DFT results

Formula; Space group; Theory; Result
Mn2SnO6; P-31m; r2SCAN+rVV10; "G 125 GPa; Young's modulus of elasticity 319 GPa"
Heusler Ru2TaGa(331) slab; -; r2SCAN+rVV10; workfunction 4.55 eV